Calculated properties

DD-PBE0 on HSE06 geometries predicts that the complex formed by a substitutional Mg impurity at the Ga site and a substitutional Mn impurity at the Ga site (MgGa–MnGa) in hexagonal gallium nitride (charge -1, spin 2, about Cs symmetry, nucleus: Ga with 4 N at 1.92 to 1.96 Å, 3.21 Å from the atom with the most spin, mean of 2 alike) has a nuclear quadrupole coupling constant (NQCC) of gallium-69 of -10.8 MHz and an integrated spin magnetization in the atom's Voronoi volume of 0.008 electrons.